crystal  space group  functional  remark  result
VWO4  #113  r²SCAN+U  -  max. atomic moment 1.56 μ_B; saturation magnetic polarisation J_s 0.00 T; lowest energy among non-FM spin configurations, referenced to FM -1 meV per magnetic atom
Mg2Ni  Cmcm  DFT-r2SCAN  the magnetic order is undecided  max. atomic moment 0.30 μ_B; saturation magnetic polarisation J_s 0.06 T; absolute spin polarisation at the Fermi level 5 %; lowest energy among non-FM spin configurations, referenced to FM 0.5 meV per magnetic atom
Cu3Mn3S8  #166  DFT-r2SCAN  -  max. atomic moment 3.21 μ_B; saturation magnetic polarisation J_s 0.40 T; absolute spin polarisation at the Fermi level 64 %; lowest energy among non-FM spin configurations, referenced to FM 38 meV per magnetic atom
K3Cu2MgF9  #63  DFT-r2SCAN  -  max. atomic moment 0.74 μ_B; saturation magnetic polarisation J_s 0.00 T; lowest energy among non-FM spin configurations, referenced to FM -29 meV per magnetic atom